Calculations on the reaction MoH2(Cp)* → MoH(Cp)* + H* on Mo/Si-terminated tetragonal MoSi2(110) with harmonic transition-state theory on RPBE//rev-vdW-DF2 yield a log10 of the forward rate constant in s⁻¹ at 200 °C of 9.7, a log10 of the forward rate constant in s⁻¹ at 300 °C of 10.3, a log10 of the forward rate constant in s⁻¹ at 400 °C of 10.8 and a log10 of the reverse rate constant in s⁻¹ at 300 °C, per site at unit coverages of 8.3.
Calculations on an ordered monolayer of the thiol C10H5F17S (R-SH → RS* + H*, R = 1H,1H,2H,2H-perfluorodecyl, H* on a surface anion) on clean rutile TiO2(110) with optB88-vdW on rev-vdW-DF2 geometries (remark: not checked against measurements; sensitive to the slab's thickness; a small difference, which magnifies errors) yield a differential reaction energy per molecule from 2.09 to 2.61 molecules/nm² (negative = favorable) of -1.6 eV.
Calculations on Mg at the Σ5 (310)[001] symmetric tilt grain boundary in fcc Al (substituting for Al, 0.99 solute atoms per nm²) with r2SCAN + Landauer transport (remark: this method missed its lab check on pure metals' clean boundaries; may not be converged) yield a change in specific resistance relative to the clean grain boundary of 0.029 fΩ m², an AR of 0.374 fΩ m², an electron reflection coefficient R (mean) of 35.0 % and a Landauer–Büttiker conductance per unit area of 0.9343 ×10¹⁵ S/m².
With rev-vdW-DF2//r2SCAN+rVV10, we obtain for the reaction Zr* + F* + SiI4(g) → ZrI* + SiFI3(g) at the added Zr atom (originally bonded to 6 F) on β-ZrF4(100) with one added ZrF4 unit (surface unit cell of 1.54 nm²) (remark: not checked against measurements) a ligand-uptake reaction energy of -0.13 eV.
With r2SCAN, we obtain for tungsten at the coincidence-lattice interface of rhodium (111) with the tantalum-terminated (0001) face of WC-type TaN (energetically preferred site, 1.00 nm² of interface per solute atom, 16:13 surface cells matched at 13.9°, mismatch strain of 1.5% and 1.5% taken up by TaN) (remark: an idealized interface, with no sites tried inside the TaN) a distance from the W solute to the nearest Rh atom of 2.65 Å, a net Bader charge of the W solute of 1.15 e and a Voronoi volume of the W solute of 13.6 Å3.
With HSE06, we obtain for the complex formed by a substitutional As impurity and a lattice vacancy in germanium (at the measured lattice, charge 0, spin 1/2, about Cs symmetry, nucleus: Ge with 4 Ge at 2.44 to 2.48 Å, 2.48 Å from the atom with the most spin, mean of 2 alike) (remark: probably depends on the cell's size; sensitive to the k-mesh; rough, as it's sensitive to the k-mesh; the isotropic part lacks core polarization) a ⁷³Ge hyperfine principal value A1 (ordered by increasing magnitude) of -3.56 MHz, a ⁷³Ge hyperfine principal value A2 (ordered by magnitude) of -4.38 MHz and a ⁷³Ge principal hyperfine coupling constant (largest in magnitude) of -11.3 MHz.
Calculations on the etch step (*N)2(*NH)SiCl + Cl2(g) → (*N)(*NH)SiCl2 + *NCl (Cl2 breaking the Si-N back bond (to *N)) on β-Si3N4(0001) with 6.0 NH2 and 6.0 NH per nm² (1.50 nm² cell) with r2SCAN+rVV10 yield an E_HOMO (slab, before reaction, vs. vacuum) of -4.51 eV, a slab conduction band minimum (CBM) including surface states, relative to vacuum, before reaction of -0.60 eV and a dipole change Δμ per cell along the outward surface normal (adsorbed-product state minus starting surface) of -0.42 e Å.
With B3LYP-D4/C-PCM, we obtain for the fourth intermediate in the aqueous cleavage of the Si-N bond of SiF3-NHSi(CH3)3 (a cluster model of SiCN) by H3PO4 (3 further explicit waters, etchant at 1 mol/L, associative path; at this point: adduct) a silicon–nitrogen separation along the bond to the leaving group of 1.929 Å.
With PBEsol, we obtain for the band of the antisymmetric N-H stretch of NH2 bonded to Mo and N (one mode per cell) at the reacting site after the step N2H4 → NHNH2* + H* (N2H4 dissociates at a bond to H) on bare Mo(110) (1.1 nm² cell) (remark: such values missed their lab check in r2SCAN+rVV10; the product may have lower forms) an ω_harm of 3354 cm^-1.
Calculations on the surface reaction Ir(acac)(CO)2* -> Ir(CO)2* + acac* on the (111) surface of Ir precovered with 5.6 CO per nm² (1.61 nm² cell, acac: acetylacetonate) with rev-vdW-DF2 (remark: DFT didn't follow the whole path) yield a d(Ir–O) at the transition state for the bond being cleaved of 2.12 Å, a ν_imag of the transition state (magnitude, slab frozen) of 97 cm^-1, a Q_ads^TS (Bader, net) of -0.25 e and a zero-point vibrational energy correction to the forward reaction barrier of -0.07 eV.
With HSE06, we obtain for V_O near the amorphous-Al2O3/ZnO(11-20) interface (within a-Al2O3, 3.5 Å beyond interface 2, first shell of 3 Al) (remark: one site in one model; one charge is only metastable; not converged with the cell's size; this method missed its lab check) a (+1/0) charge transition level above the VBM of ZnO of 3.22 eV, a CTL (+1/0) depth below the ZnO CBM of -0.69 eV, an ε(+1/0) − E_VBM, a-Al2O3 of 3.59 eV and a trap depth below the conduction band of amorphous Al2O3, +1/0 transition of 1.85 eV.
With r2SCAN, we obtain for a Re-for-Al substitution in α-alumina [R-3c] (total spin moment of 2 μB in the +2 charge state and 3 μB in the +1 charge state) (remark: such values missed their lab check) a reorganisation energy λ for q = +2, starting at the q = +1 equilibrium geometry of 1.02 eV, a Huang-Rhys parameter for charge state +2, from the relaxed geometry of charge state +1 of 12, an effective harmonic phonon energy of the q = +2 potential energy curve in the +2/+1 configuration coordinate diagram of 75 meV, a reorganisation energy λ for q = +1, starting at the q = +2 equilibrium geometry of 1.07 eV, a Huang-Rhys parameter for charge state +1, from the relaxed geometry of charge state +2 of 12 and an effective harmonic phonon energy of the q = +1 potential energy curve in the +2/+1 configuration coordinate diagram of 76 meV.